DFT results

hexagonal Hf₃TiC₂N₂ (P6̄m2) by SevenNet-l3i5 (machine-learned potential) (remark: without LO-TO splitting) => highest Γ-point phonon frequency 682 cm^-1
cubic La₂PdCu (Fm3̄m) by MACE-MPA-0 (machine-learned potential) (remark: without LO-TO splitting) => highest Γ-point phonon frequency 89 cm^-1
triclinic AuInTe₂ (P1), +0.8% biaxial strain in the (001) plane by DFT (r2SCAN) (remark: without LO-TO splitting) => highest Γ-point phonon frequency 190 cm^-1
Heusler HfRu₂Sn by DFT (r2SCAN) (remark: without LO-TO splitting) => highest Γ-point phonon frequency 224 cm^-1